DFT results

| formula | symmetry | system | functional | remark | result |
|---|---|---|---|---|---|
| Si2N2O | Cmc21, no. 36 | point defect Ni_Si, charge 0, spin 2, about C1 symmetry, nucleus: O with 2 Si at 1.61 to 1.63 Å, 3.77 Å from the atom with the most spin | HSE06 | - | atomic p spin population ρp (PAW sphere) 0.018 electrons |
| oxidation of the Ge–Ge bond in the Ge model cluster GeH(GeH3)2-GeH3 by aqueous H2SO5 | - | 3 extra waters included explicitly, relative to the preassociated etchant at 1 M, single-step oxidation path | ωB97M-V/C-PCM//B3LYP-D4 | this method missed its lab check; probably too high, as this functional overestimates saddles with a long O-O bond | ΔGTS relative to separated reactants, 2 Ge-O bond formations, Ge-Ge scission and O-O scission, 25 °C 162.7 kJ mol⁻¹ |
| an O vacancy near the interface of amorphous La2O3 on amorphous HfO2 | - | 4.9 Å into the amorphous La2O3 from interface 1, at a site bonded to 4 La | HSE06 | one site in one model; not converged with the cell's size; this method missed its lab check | effective electron correlation energy, U_eff, of the defect in charge state 0 0.66 eV |
| zircon-type HfSiO4 | - | P_Si-Ti_Hf pair, most stable geometry for each charge state | r²SCAN | the supercell may bias an open shell's anisotropy; not checked against measurements | dE_f/dε for biaxial strain in the (001) plane, tension positive, q = 0 20 meV/%; rate of change of the formation energy with uniaxial-stress tensile strain along [100], q = 0, lowest value over orientations 8 meV/%; highest slope of formation energy vs. tensile strain among defect orientations, uniaxial stress along [100], charge 0 11 meV/% |
| c-Si | - | point defect Cd_Si, total spin moment of 2 μB in the 0 charge state and 1 μB in the -1 charge state | r²SCAN | the spin is unsure; the carrier changes its orbital on the way; from an extrapolated curve; such barriers missed their lab check, and real ones can be far lower | classical hole capture barrier at charge -1 from the configuration coordinate diagram 0.54 eV |
| Be+Sn co-substituted rocksalt GaN (cation-site fractions: 8.33% Be, 8.33% Sn) | - | no applied stress, one SQS realization with cell contents Ga40Be4Sn4N48 | r²SCAN | the same calculation in r2SCAN+rVV10 missed its lab check | E − Ewz 848.7 meV per formula unit |
| amorphous multicomponent oxide with In, Ga and Zn cations in a mole ratio of 5:1:3 | - | O atom (bonded to 1 Ga and 3 Zn; 2.02 Å from the defect) at an O vacancy (charge +2; the missing O was bonded to 2 In and 2 Zn; nearest metals Zn at 1.8 Å, Zn at 2.0 Å, In at 2.4 Å, In at 2.4 Å and Ga at 3.1 Å) | LAK on r²SCAN geometries | such values missed their lab check; a learned potential made the glass; includes a lasting rearrangement of the glass | ¹⁷O QCC (C_Q) -2.53 MHz |
| clean rutile SnO2 (110) surface | - | ordered monolayer of the phosphonic acid C12H24F3O3P (R-PO(OH)2 → RPO3H* + H*, R = 12,12,12-trifluorododecyl, H* on a surface anion), 3.11 molecules/nm², 2 per cell | optB88-vdW on rev-vdW-DF2 geometries | not checked against measurements; sensitive to the slab's thickness; a proton has passed between the heads, so the equation gives their average form | energy of reaction per attached molecule starting from the unfunctionalised substrate and the gas (negative if downhill) -4.77 eV |
| m-HfO2 | - | Nb_Hf-Si_Hf pair, charge 0, spin 1/2, about C1 symmetry, nucleus: O with 3 Hf at 2.11 to 2.24 Å and 1 Nb at 2.21 Å, 2.21 Å from the atom with the most spin | r²SCAN on HSE06 geometries | in a test radical the isotropic part was over 25% off the all-electron value | isotropic hyperfine interaction with the oxygen-17 nucleus -2.89 MHz; ¹⁷O anisotropic HFCC A_aniso (A∥ = A_iso + 2A_aniso) -3.89 MHz |
| added Ga atom in a-SiCN:H (H content 21 at.%) | - | ground-state site in each structural model, averaged over models | r²SCAN+rVV10 on r²SCAN geometries | not checked against measurements; the glass is a bond-switching model; the guest binds to a flaw of the glass in some cells; inside a band | E(+3/+2) - E_VBM -0.18 eV; E(+2/+1) - E_VBM -0.10 eV |
| reaction H3PO4 + ZrF3(OSi(OH)3) → ZrF3(OP(O)(OH)2) + Si(OH)4 in aqueous solution | - | un-ionized molecules at 1 M in pure water, without explicit solvation | PBE0-D3(BJ)/SMD//B3LYP-D4 | checked against only a few measurements | reaction free energy at 25 °C -5.0 kJ mol⁻¹ |
| aqueous cleavage of the Si-Ge bond of SiH2-Ge on an edge of a ten-atom cage cut from silicon and capped with H, as on a (100) face, with Si elsewhere (a cluster model of SiGe) by water | - | 3 additional explicit water molecules, pure water, direct pathway without an adduct | ωB97M-V/SMD//B3LYP-D4 | this method missed its lab check; ωB97M-V's barriers for Ge and SiGe are far above those from measured etch rates | Gibbs free energy of activation ΔG‡ at 25 °C for the greatest climb from the reactants or any previously reached minimum 97.5 kJ mol⁻¹; log10 of the Eyring rate constant per bond (s⁻¹) in pure water at 25 °C -4.3 |
| pristine NiAl(110) | - | ordered monolayer of the phosphonic acid C10H6F17O3P (R-PO(OH)2 → RPO3* + H2, R = 1H,1H,2H,2H-perfluorodecyl) | BEEF-vdW on rev-vdW-DF2 geometries | not checked against measurements; a small difference, which magnifies errors | incremental reaction energy per added molecule (2.47 → 2.89 nm⁻², negative if exothermic) -3.4 eV; incremental reaction energy per added molecule (2.89 → 3.46 nm⁻², negative if exothermic) -2.8 eV |
| outward diffusion of O at the Ni/Si-terminated NiSi(010) surface | - | axes b < a < c, the most weakly bound atom of an adsorbed layer of 10.4 O atoms/nm² (6 per cell), with the others left on the surface, from its most stable site up to 2.15 Å deep to that on the surface | BEEF-vdW + harmonic transition-state theory on rescaled rev-vdW-DF2 geometries and vibrations | not checked against measurements; a whole plane shifted sideways, so it may depend on the slab's size; metastable, as a structure with another adatom moved lies lower | log₁₀(k/s⁻¹) at 200 °C 1.4; log₁₀(k/s⁻¹) at 300 °C 3.4; log₁₀(k/s⁻¹) at 400 °C 4.9 |
| short-circuited Mo(110)/Hf0.5Zr0.5O2(001)/Mo(110) capacitor with a polar Pca2_1 film | - | 8 cation planes thick, ordered alloy, bcc Mo strained to fit the film, single domain, polarization counted from cubic fluorite, with Si in place of all the outermost cations at its top interface, polarized toward the top interface | RPBE on r²SCAN+rVV10 geometries | not checked against measurements; an interface reacted | out-of-plane E-field in the film (negative if depolarizing) -2.8 MV/cm |
| amorphous Hf2Si2O5N2 | - | reaction Si-O + H2 → Si-H + H-O of one molecule with one Si-O bond, at one 1.61 Å bond picked for a low transition state, with the attacked Si bonded to 3 O and 1 N, and the leaving O to 1 Si and 1 Hf at an angle of 97° to the bond | r²SCAN+rVV10 | a learned potential made the glass; other bonds change too; the attacked bond doesn't fully break; a higher saddle may lie on the way | zero-point energy correction to the transition-state energy relative to the free gas and the empty glass 0.13 eV |
| 3R-like MoSi2N4 homobilayer with the stacking sequence AbBcBbA BcCaCcB | - | +2% equibiaxial strain, bottom-up stacking notation, uppercase anions | optB86b-vdW | not checked against measurements | interlayer spacing d (between the facing atomic planes) 2.976 Å; ΔV (top vacuum − bottom vacuum) 172.9 mV; interlayer shear frequency ωS in the rigid-layer model 19.0 cm⁻¹; layer-breathing mode (LBM) frequency for rigid layers 33.2 cm⁻¹; difference in mean electrostatic potential at the atomic sites (upper layer minus lower) 169.0 mV |
| a Ge dangling bond (backed by three Ge) with added OH near the interface of GeO2 on Ge(001) | - | 1.4 Å into the Ge from interface 2 | r²SCAN | one site in one model; shallow levels aren't counted; a lower structure may be missing; the passivant also bonds to other atoms; its depth differs with its charge | equilibrium charge state for any Fermi level position in the Ge gap 0.00 e |
| reaction Ru(EtCp)2* → Ru(cyclo[C(CHCH3)CHCHCHCH])(EtCp)* + H* on Al-terminated RuAl(100) precovered with 4.3 C2H5 per nm² | - | 1.61 nm² surface supercell | optB88-vdW//rev-vdW-DF2 | the same calculation in rev-vdW-DF2 missed its lab check on clean surfaces' barriers | forward activation barrier from the adsorbed reactant 1.77 eV; Ea,app (from the gas-phase reactant) 0.89 eV; ΔETS relative to the clean surface (gas-phase reference for both) 0.50 eV |
| cubic diamond (C) | - | point defect Ni_i, q = +1, spin S = 1/2 | r²SCAN | rough, as its electronic state depends on the k-points; rough, as an atom is too loosely held to be harmonic | radial force constant of the shortest Ni–C pair 34.3 eV/Å²; bond-stretching force constant between nickel and each of its 2nd to 3rd closest carbon atoms 23.3 eV/Å²; Ni–C stretching force constant for the 4th to 5th nearest C atoms 18.8 eV/Å²; Ni–C stretching force constant for the 6th to 7th nearest C atoms 11.8 eV/Å²; Ni–C stretching force constant for the 8th to 9th nearest C atoms 7.6 eV/Å² |
| zinc-blende GaP | F-43m | Ga on P's site, net spin 3 μB at charge +1 and 2 μB at charge 0 | DD-r²SCAN | the spin is unsure; from an extrapolated curve; such barriers missed their lab check, and real ones can be far lower | classical e⁻ capture barrier (CCD curve crossing, q_initial = +1) 1.58 eV |
| reactant complex of the gas-phase abstraction WH2Cp2 + F → WHCp2 + HF | - | spin doublet | PW6B95-D3(BJ)//ωB97X-D3(BJ) | not checked against measurements; strong spin-orbit coupling is left out | relative enthalpy at 298 K (vs. separated reactants) -245.6 kJ mol⁻¹ |
| the aqueous cleavage of the Ga-O bond of Ga(OH)2(H2O)-OIn(OH)2(H2O) (a cluster model of an oxide of In, Ga, Zn or Sn, such as IGZO or ITO) by HF with H3O⁺ | - | 3 further explicit waters, etchant at 1 mol/L, its parts already together, a path on which the metal first binds the new group | PBE0-D3(BJ)/SMD//B3LYP-D4 | this method missed its lab check; includes the metal's uptake of water; the metal may hold too few waters; forms with a further bridge, which can be much lower, were left out | ΔG(separated reactants → reactant complex) at 25 °C -105.9 kJ mol⁻¹; G(TS1) − G(separated reactants) for Ga–F formation at 25 °C -73.1 kJ mol⁻¹; intermediate free energy referenced to the free reactants (bond not yet broken, entering group other than water bonded to the metal, 25 °C) -105.4 kJ mol⁻¹; Gibbs free energy of TS2 (Ga–O bond cleavage) relative to the separated reactants at 25 °C -70.9 kJ mol⁻¹; Gibbs free energy of the product complex relative to the separated reactants at 25 °C -98.9 kJ mol⁻¹ |
| bare Rh(111) surface | - | Cl atom (bonded to W, and to Rh of the surface; one of 2 alike) of intact adsorbed WCl5, θ = 1.01 nm⁻² | PBEsol ΔSCF on r²SCAN+rVV10 geometries | its lab check passed, but had no case like this; includes a rearrangement of the slab; may be in another magnetic state; at best metastable, as a reacted form is lower | Cl 2p3/2 core-level binding energy relative to EF (calibrated against one experimental peak) 198.67 eV |